First-principles data

amorphous SiO2 with 4.1 OH/nm², RuO4 adsorbed on a full inhibitor layer of trimethoxy(propyl)silane (bound by Si(nPr)(OMe)3 + H* → SiC5H13O2* + CH4O; 2.8 per nm²), less one molecule per cell,, simulation cell cross-section 1.45 nm² by r²SCAN+rVV10 (remark: not checked against measurements; one patch of a glass that a learned potential made; the slab has a lower form) => molecular E_ads, negative for exothermic adsorption -0.69 eV